{"compound": "Mg-Ti-Ni compound MgTiNi₁₄", "space_group": "#123", "method": "DFT (r2SCAN)", "mean Bader basin volume V_Bader of Mg [Å³]": 4.7, "mean Bader basin volume V_Bader of Ti [Å³]": 8.9, "mean Bader basin volume V_Bader of Ni [Å³]": 11.7}